Calculated properties

Task: estimate the r2SCAN result for AlHf4S8 (F-43m).
Answer: principal EFG component V$_{zz}$ at the Al site 0.00 ×10²¹ V/m², principal EFG component V$_{zz}$ at the Hf site 2.04 ×10²¹ V/m², (V$_{xx}$ − V$_{yy}$)/V$_{zz}$ at the Hf site 0.00, Hf NQCC (absolute value) 166 MHz and highest NQR transition frequency for Hf 35.6 MHz

Task: estimate the r2SCAN+rVV10 result for monoclinic Cs$_2$NiP$_2$S$_6$ (P2$_1$/c, #14).
Answer: principal EFG component V$_{zz}$ at the Cs site 4.68 ×10²¹ V/m², (V$_{xx}$ − V$_{yy}$)/V$_{zz}$ at the Cs site 0.73, Cs NQCC (absolute value) 0.388 MHz, highest NQR transition frequency for Cs 0.079 MHz, principal EFG component V$_{zz}$ at the Ni site 3.22 ×10²¹ V/m² and (V$_{xx}$ − V$_{yy}$)/V$_{zz}$ at the Ni site 0.37

Q: What does r2SCAN give for ZrCu3 (Pmmn)?
A: The principal EFG component V$_{zz}$ at the Zr site is 5.26 ×10²¹ V/m², the (V$_{xx}$ − V$_{yy}$)/V$_{zz}$ at the Zr site is 0.43, the Zr NQCC (absolute value) is 22.4 MHz and the highest NQR transition frequency for Zr is 6.49 MHz.

Q: What does r2SCAN+rVV10 give for monoclinic LiICl$_6$ (C2/m, #12)?
A: The principal EFG component V$_{zz}$ at the Li site is 0.132 ×10²¹ V/m², the (V$_{xx}$ − V$_{yy}$)/V$_{zz}$ at the Li site is 0.07, the Li NQCC (absolute value) is 0.128 MHz, the highest NQR transition frequency for Li is 0.064 MHz, the principal EFG component V$_{zz}$ at the I site is -1.98 ×10²¹ V/m² and the (V$_{xx}$ − V$_{yy}$)/V$_{zz}$ at the I site is 0.46.

Q: What does r2SCAN give for monoclinic Au$_6$Al$_2$Sn (C2/m, #12)?
A: The principal EFG component V$_{zz}$ at the Al site is 1.45 ×10²¹ V/m², the (V$_{xx}$ − V$_{yy}$)/V$_{zz}$ at the Al site is 0.36, the Al NQCC (absolute value) is 5.13 MHz, the highest NQR transition frequency for Al is 1.50 MHz, the principal EFG component V$_{zz}$ at the Sn site is 18.4 ×10²¹ V/m² and the (V$_{xx}$ − V$_{yy}$)/V$_{zz}$ at the Sn site is 0.01.

Q: What does r2SCAN give for rhombohedral Li$_3$CaCrN$_3$ (R$\bar{3}$, #148)?
A: The principal EFG component V$_{zz}$ at the N site is 1.31 ×10²¹ V/m², the (V$_{xx}$ − V$_{yy}$)/V$_{zz}$ at the N site is 0.82, the N NQCC (absolute value) is 0.648 MHz and the highest NQR transition frequency for N is 0.619 MHz.

Task: estimate the r2SCAN result for tetragonal CsNa$_2$Ca$_2$F$_7$ (I4/mmm, #139).
Answer: principal EFG component V$_{zz}$ at the Cs site -2.88 ×10²¹ V/m², (V$_{xx}$ − V$_{yy}$)/V$_{zz}$ at the Cs site 0.00, Cs NQCC (absolute value) 0.239 MHz, highest NQR transition frequency for Cs 0.051 MHz, principal EFG component V$_{zz}$ at the Na site 0.65 ×10²¹ V/m² and (V$_{xx}$ − V$_{yy}$)/V$_{zz}$ at the Na site 0.00

Task: estimate the r2SCAN result for tetragonal CuAgGa (P4/nmm, #129).
Answer: principal EFG component V$_{zz}$ at the Ga site -2.48 ×10²¹ V/m², (V$_{xx}$ − V$_{yy}$)/V$_{zz}$ at the Ga site 0.00, Ga NQCC (absolute value) 10.2 MHz and highest NQR transition frequency for Ga 5.12 MHz